Q: What does HSEsol give for olivine LiMgPO$_{4}$?
A: The calculated minimum vertical band gap is 7.419 eV.

Q: What does TPSS give for ordered ZnS$_{0.75}$Se$_{0.25}$ (No. 156)?
A: The calculated minimum vertical band gap is 1.630 eV.

Q: What does HSE06@PBE give for ZnSnO$_{2}$ (No. 107)?
A: The calculated minimum vertical band gap is 1.963 eV.

Q: What does optB88-vdW give for BiSb$_{3}$Se$_{4}$Te$_{2}$ (No. 6) (-3% biaxial strain in the (001) plane)?
A: The calculated minimum vertical band gap is 0.344 eV.

Q: What does HSE06@PBE give for a sheet of TlGaS2?
A: The calculated minimum vertical band gap is 2.140 eV.

Task: estimate the HSEsol result for Cs$_{2}$ZrBrI$_{5}$ (No. 107).
Answer: calculated minimum vertical band gap 2.400 eV

Q: What does DFT (PBEsol) give for PbSrHf$_{2}$O$_{6}$ (No. 38)?
A: The calculated minimum vertical band gap is 3.559 eV.

Q: What does DFT (PBE) give for TlF (Fm-3m)?
A: The calculated minimum vertical band gap is 1.949 eV.